1. the bcc Mo(110) / 7.1 H atoms per nm² / bcc Mo(110) junction, listed from the bottom up, close-packed rows parallel: RPBE (remark: the same calculation in r2SCAN missed its lab check; an idealized interface) work of separation along the weakest cleavage plane 3.84 J/m2
2. a-InGaZnO₄ (cooling rate 270 K/ps), Ga atom (bonded to 4 O; 3.16 Å from the defect) at an O vacancy holding one H (charge -1; as H on metal; the missing O was bonded to 2 In and 1 Zn; nearest metals In at 1.9 Å, In at 2.0 Å, In at 2.6 Å, Ga at 3.2 Å and Ga at 3.3 Å): r2SCAN (remark: such values missed their lab check; a learned potential made the glass; metals trap two of the electrons, and in HSE06 such forms are almost never as stable as charge +1; includes a lasting rearrangement of the glass) C_Q (e²qQ/h) of ⁷¹Ga -7.4 MHz, η_Q 0.53
3. surface step CH₂CH* + O* → C₂H₂* + OH* on the (111) face of rhodium: optB88-vdW//rev-vdW-DF2 (remark: the same calculation in rev-vdW-DF2 missed its lab check; a lower path, on which other bonds change too, may exist) ΔE‡ from the separately adsorbed reactants 1.21 eV
4. CCHCO* on Cu(111): RPBE//rev-vdW-DF2 (remark: the same calculation in rev-vdW-DF2 missed its lab check) ΔE_f (vs. CH₄(g), H₂O(g), H₂(g)) 6.88 eV